[PBE+U] CrO5Sc2 (Cmc2_1, no. 36): magnetic moment = 0.25 μB per atom
[PW91] CoPt (Pm-3m, no. 221): average DOS within approximately ±0.2 eV of the Fermi level = 1.670 states/eV per atom, average v_F = 2.454 10⁵ m/s, spin polarization near E_F = -87.53 %, largest local spin magnetic moment μ_spin = 1.983 μ_B [experiment: CoPt (CuAuI type, P4/mmm): ordered moment 1.6 μB (for Co, atomically ordered)]
[GGA-PBEsol] NbS8TaV2 (C2/m, no. 12) (remark: doubtful: it includes the strain energy of another functional's geometry): E_form = -0.91 eV per atom
[LDA] Al2AsB2P3 (Amm2, no. 38): reciprocal of the direction-averaged inverse hole effective mass = 0.294 m₀
[r2SCAN+rVV10] HfN3WZr (P3m1, no. 156): average DOS within approximately ±0.2 eV of the Fermi level = 0.434 states/eV per atom
[GGA-PBEsol] GaO6Sc3 (R3, no. 146), on the lattice of In3GaO6: mean nearest-neighbor separation = 2.057 Å, average nearest-neighbor distance at the 6-coordinate Sc site = 2.165 Å
[MACE-MPA-0 (machine-learned potential)] GeNiPt3Si3 (Pm, no. 6), +1.5% shear strain between [001] and [010]: elastic strain energy = 0.655 meV per atom, shear stress component = 0.935 GPa
[GLLB-SC] BaSrZr2O6 (P4/mmm), +3.6% biaxial strain in the (001) plane: electron effective mass = 0.63 m₀
[SevenNet-0 (machine-learned potential)] Al2O6YYb (P-3m1, no. 164), +2.4% shear strain between [1-100] and [0001]: elastic strain energy = 1.421 meV per atom, shear stress component = 1.595 GPa
[PET-OMat-S (machine-learned potential)] Cu4In3Sn (Pmm2, no. 25), -1% uniaxial strain along [100]: elastic strain energy = 0.335 meV per atom, tension-positive uniaxial stress = -0.514 GPa
[GGA-PBEsol] Ba2BiO6Ta (C2/m, no. 12): E_form = -2.61 eV per atom
[WC] beta1-trinickel silicide, +1% biaxial strain in the (001) plane (remark: doubtful): average DOS within approximately ±0.2 eV of the Fermi level = 0.457 states/eV per atom
[SevenNet-l3i5 (machine-learned potential)] In3PAsSb (Cm), -1.2% biaxial strain in the (100) plane: elastic strain energy = 2.250 meV per atom, direction-averaged in-plane stress σ_ip (positive for tension) = -0.985 GPa
[GGA-PBEsol] Al6TaTi2 (C222, no. 21), at 10 GPa: mean atomic volume = 15.3 Å3/atom
[GGA-PBEsol] Cu2FeSnSe4 (I-42m): magnetic moment = 0.45 μB per atom
[GGA-PBE] BiCd4O4Y (P4/mmm, no. 123): density ρ = 7.092 g/cm³, mean nearest-neighbor separation = 2.346 Å, unit cell dimension a = 4.760 Å, lattice constant c = 8.387 Å, average nearest-neighbor distance at the 8-coordinate Bi site = 3.047 Å